gaseous Ti(OMe)4(NHMe2)⁻ (doublet, anion of: (dimethylamine)tetramethoxotitanium) was studied in ωB97X-D3(BJ), where its max Hirshfeld ρ_spin(OMe) over individual ligands equals 0.04 and its Hirshfeld spin population on the dimethylamine ligand equals 0.02.